Simulation summary

Crystal, Space group, System, Theory, N(E) within ~0.4 eV of E_F [states/eV per atom]
Ti2SnCN2, P3m1, -, PW91, 0.254
tetragonal ZrHfN2, P4/mmm, at a (001) biaxial strain of +1%, DFT-PBE, 0.309
tetragonal Mg4BaSi3, P4/mmm, -, DFT (LDA), 0.191
Pt3Hg, Pm-3m, -, WC, 0.893
Hf3CN2, P-3m1, "P substituting for C, 1 in 4", BLYP, 0.286
orthorhombic Ti9Se2, Pbam, -, DFT (LDA), 1.146
hexagonal AlRuW, P-62m, -, DFT-PBE, 0.728
trigonal Pt5S2Se8, P-3m1, "Cl incorporated on the Se sublattice (site 2 of 4), 1-in-32 replacement", PBE+D3(BJ), 0.259